crystal	space group	case	theory	remark	result
MgWS4	C2/c, no. 15	-	rVV10	without LO-TO splitting	top optical phonon 460 cm-1
Rb2Li2ZrTe4	C222, no. 21	-	DFT-r2SCAN	-	mean electron mass 1.09 m_e
Ca4P2ClI	R-3m, no. 166	-	PET-OMat-S (machine-learned potential)	-	volume 27.9 Å³/atom
Nb6Mo	C2/m, no. 12	-	DFT-r2SCAN	-	density of states within about 0.2 eV of the Fermi level 1.180 states/eV per atom
TaVCrRu	P4mm, no. 99	-	mBEEF	-	volume 13.7 Å³/atom
YSc2In2N5	Cm, no. 8	+4.5% biaxial strain in the (001) plane	DFT-HSE06	-	theoretical smallest direct gap 2.409 eV
BaAg2SiSe4	I-42m, no. 121	+0.5% biaxial strain in the (001) plane	PET-OMAD-S (machine-learned potential)	-	energy relative to the unstrained cell 0.295 meV/atom; mean in-plane stress, positive in tension 0.373 GPa
LuRu2P2	I4/mmm	-	DFT-r2SCAN	-	elastic constant C33 310.7 GPa; elastic constant C44 91.56 GPa; Poisson's ratio (Hill average) 0.259; longitudinal speed of sound in a polycrystal 5.890 km/s; transverse speed of sound in a polycrystal 3.357 km/s; elastic Debye temperature 449.2 K
MgInAlSe4	I-4	+1% biaxial strain in the (110) plane	DFT-PBEsol	without LO-TO splitting	top optical phonon 359 cm-1
Ba3Mg3Pd3ZnCd2	Cm, no. 8	-	r2SCAN+SOC	doubtful: it includes the strain energy of another functional's geometry	energy of formation -0.44 eV/atom
Ba5CaSr2Ta4O18	P-6, no. 174	-	MACE-MPA-0 (machine-learned potential)	doubtful: the cell and its end members may not have kept one structure	energy of mixing from Ba3SrTa2O9 and Ca3SrTa2O9 in the P63/m structure 29.43 meV/atom
Al2S2Te	I41md	on the lattice of Ga2S2Te	DFT-r2SCAN	-	theoretical band gap 3.11 eV